Calculated properties

hexagonal ScInN$_{2}$ (No. 187) was studied in DFT (PBEsol) (remark: without LO-TO splitting), where its highest Γ-point phonon frequency equals 539 cm^-1.